scattering in proportion to the density of states in r²SCAN with spin-orbit coupling run on vacancy-ordered double perovskite K₂PdCl₆ in No. 225, temperature: 600, doping: 21 finished: n-type Seebeck coefficient S (n = 10²¹ cm⁻³, T = 600 K, τ⁻¹ ∝ DOS) = -27 uV/K, p-type Seebeck coefficient S (p = 10²¹ cm⁻³, T = 600 K, τ⁻¹ ∝ DOS) = 166 uV/K